Calculated properties

LaFe2AlO6(100) surface in Imm2, No. 44 (5.6 Å film) was studied in CHGNet 0.3.0 (machine-learned potential), where its surface energy per unit area equals 0.66 J m⁻². Y4RuCu3(110) surface in P4/mmm, No. 123 (7.2 Å film) was studied in r2SCAN, where its work function equals 3.40 eV. Within r2SCAN, a Cr-for-Hf substitution in AlB2-type HfB2 (12.5% Cr) is found to have a density of states within about 0.4 eV of the Fermi energy of 0.200 states/eV per atom. A (001) film of CoNi2Al2 (about 7 Å thick (on the ordered crystal's own axes), with Ag for the outermost Ni) was studied in HSE12s (remark: doubtful), where its work function equals 4.41 eV.